MgHg5Se2Te4 (P3m1) by PET-OMat-S (machine-learned potential) => bulk modulus K 35 GPa
CaMg5ZnCu (C2/c) by MACE-MPA-0 (machine-learned potential) => bulk modulus K 35 GPa